First-principles data

formula  space group  case  method  result
tetragonal Al1 Ga1 P2  P-4m2  (001) in-plane biaxial strain of +2%  r2SCAN meta-GGA  energy relative to the unstrained cell 6.898 meV/atom; mean in-plane stress, positive in tension 2.726 GPa
rhombohedral perovskite BiAlO3  -  (0001) in-plane biaxial strain of -2%  MACE-MPA-0 (machine-learned potential)  energy relative to the unstrained cell 11.30 meV/atom; mean in-plane stress, positive in tension -8.121 GPa
ilmenite-type LiNbO3  R-3  (0001) in-plane biaxial strain of -1.5%  DFT (PBEsol)  energy relative to the unstrained cell 5.557 meV/atom; mean in-plane stress, positive in tension -5.022 GPa
Mg3CdZn2O6  Cm  +3% uniaxial strain along [010]  DFT (PBEsol)  energy relative to the unstrained cell 3.555 meV/atom; uniaxial stress, positive in tension 3.016 GPa
Hf2SSe3  P3m1  -0.5% biaxial strain in the (0001) plane  MACE-MPA-0+D3(BJ) (machine-learned potential)  energy relative to the unstrained cell 0.508 meV/atom; mean in-plane stress, positive in tension -0.707 GPa
Te2 W1  -  two-dimensional (2D) nanosheet, uniaxially strained in-plane by +1.6%, normal to a shortest lattice vector, remaining dimensions unchanged  Stillinger-Weber (force field)  energy relative to the unstrained cell 2.512 meV/atom; uniaxial stress, positive in tension 1.352 N/m
Ba2ZrPbO6  P4/mmm  -3% uniaxial strain along [001]  DFT (PBEsol)  energy relative to the unstrained cell 11.65 meV/atom; uniaxial stress, positive in tension -8.319 GPa
monoclinic S7 Se1 W4  Pm  ε_biax = -2.4% in the (001) plane, all other strains zero  PBE+D3(BJ)  energy relative to the unstrained cell 20.32 meV/atom; mean in-plane stress, positive in tension -7.881 GPa
VNbO4  I-4m2  +1% biaxial strain in the (100) plane  MACE-MPA-0 (machine-learned potential)  energy relative to the unstrained cell 1.532 meV/atom; mean in-plane stress, positive in tension 1.900 GPa
trigonal Hf1 S6 Sn1 Zr1  P3m1  (0001) in-plane biaxial strain of -1%  PET-OMAD-S+D3(BJ) (machine-learned potential)  energy relative to the unstrained cell 2.092 meV/atom; mean in-plane stress, positive in tension -1.675 GPa
In4GaP3Sb2  R3m  -4.5% biaxial strain in the (11-20) plane  WC  energy relative to the unstrained cell 36.85 meV/atom; mean in-plane stress, positive in tension -4.606 GPa
palmierite-type Sr3V2O8  -  +2.4% uniaxial deformation along [0001]  MACE-MPA-0 (machine-learned potential)  energy relative to the unstrained cell 3.492 meV/atom; uniaxial stress, positive in tension 3.119 GPa
rhombohedral C2 Sc1 Ta1  R-3m  (0001) in-plane biaxial strain of +0.8%  PET-OMAD-S (machine-learned potential)  energy relative to the unstrained cell 2.168 meV/atom; mean in-plane stress, positive in tension 3.757 GPa
hexagonal Ge3 Si1  P-6m2  -2% uniaxial deformation along [0001]  DFT-LDA  energy relative to the unstrained cell 4.771 meV/atom; uniaxial stress, positive in tension -3.627 GPa
AuCd-type MoIr  -  -2% uniaxial deformation along [010]  SevenNet-0 (machine-learned potential)  energy relative to the unstrained cell 4.244 meV/atom; uniaxial stress, positive in tension -4.875 GPa
cubic Al1 Cu1 Ru1  F-43m  (111) in-plane biaxial strain of -3%  PET-MAD-S 1.6 (machine-learned potential)  energy relative to the unstrained cell 3.127 meV/atom; mean in-plane stress, positive in tension -1.275 GPa
monoclinic Bi1 Ge2 Sb1 Te5  Cm  (001) in-plane biaxial strain of +0.8%  PET-MAD-S 1.6 (machine-learned potential)  energy relative to the unstrained cell 0.910 meV/atom; mean in-plane stress, positive in tension 0.565 GPa
A-site-ordered perovskite BaLaCo2O6  P4/mmm  shear strain of +4.5% between the [001] and [110] directions  PET-OMat-S (machine-learned potential)  energy relative to the unstrained cell 7.039 meV/atom; shear stress 4.102 GPa
rhombohedral As2 Ga7 P5  R3m  (10-10) in-plane biaxial strain of +3%  SevenNet-0 (machine-learned potential)  energy relative to the unstrained cell 14.04 meV/atom; mean in-plane stress, positive in tension 3.433 GPa
trigonal Ga2 P1 Sb1  P3m1  ε_biax = +2% in the (0001) plane, all other strains zero  SevenNet-0 (machine-learned potential)  energy relative to the unstrained cell 5.872 meV/atom; mean in-plane stress, positive in tension 1.767 GPa
In2Au2O3S3  C2  -2% biaxial strain in the (100) plane  DFT (PBEsol)  energy relative to the unstrained cell 3.457 meV/atom; mean in-plane stress, positive in tension -1.441 GPa
MnP-type NiGe  -  (010) in-plane biaxial strain of -2%  MACE-MPA-0 (machine-learned potential)  energy relative to the unstrained cell 3.726 meV/atom; mean in-plane stress, positive in tension -2.167 GPa
Fe2O3  R-3c  +3% biaxial strain in the (0001) plane, other dimensions held  MACE-MPA-0 (machine-learned potential)  energy relative to the unstrained cell 27.77 meV/atom; mean in-plane stress, positive in tension 13.56 GPa
TiSiC2  P3m1  -2.4% uniaxial strain along [11-20]  DFT (PBEsol)  energy relative to the unstrained cell 6.550 meV/atom; uniaxial stress, positive in tension -7.289 GPa